First-principles data

When Cs2RbPF6 [Fm-3m] is calculated with SOGGA, the minimum optical phonon frequency ω_min at the Γ point (imaginary modes negative) is -157.5 cm⁻¹, the mean clamped-ion dielectric constant is 2.595, the static refractive index n(0) averaged over directions is 1.611 and the birefringence (n_e − n_o) is 0.000. When monoclinic LiHSe [Cc, monoclinic] (-1.6% [001] uniaxial strain) is calculated with DFT (r2SCAN), the minimum optical phonon frequency ω_min at the Γ point (imaginary modes negative) is 81.33 cm⁻¹. When rhombohedral Cd₅Mg₂S₇ [R3m, rhombohedral] is calculated with DFT (PBEsol), the minimum optical phonon frequency ω_min at the Γ point (imaginary modes negative) is 23.05 cm⁻¹. We ran DFT (PBEsol) on trigonal Ca₂SrAs₂ [P3̄m1, trigonal] (biaxially strained by -1.2% in the (0001) plane) and found that its minimum optical phonon frequency ω_min at the Γ point (imaginary modes negative) is 96.62 cm⁻¹, its mean clamped-ion dielectric constant is 7.442 and its static refractive index n(0) averaged over directions is 2.728. We ran PET-OMAD-S (machine-learned potential) on orthorhombic Hg₂MgSe₃ [Cmc2₁, orthorhombic] and found that its minimum optical phonon frequency ω_min at the Γ point (imaginary modes negative) is 18.86 cm⁻¹, its isotropic average of the lattice thermal conductivity tensor at 300 K is 0.349 W m-1 K-1 and its isotropic average of the lattice thermal conductivity tensor at 300 K in the absence of isotopic disorder is 0.350 W m-1 K-1. When tetragonal Zn₃AuLa [I4mm, tetragonal] is calculated with PET-OMAD-S (machine-learned potential), the minimum optical phonon frequency ω_min at the Γ point (imaginary modes negative) is 66.49 cm⁻¹. We ran HISS on Nb3WMo4 [P4/mmm] and found that its minimum optical phonon frequency ω_min at the Γ point (imaginary modes negative) is 54.79 cm⁻¹. When monoclinic Li₂ThSr₂Te₅ [C2/m, monoclinic] is calculated with SevenNet-l3i5 (machine-learned potential), the minimum optical phonon frequency ω_min at the Γ point (imaginary modes negative) is 35.49 cm⁻¹.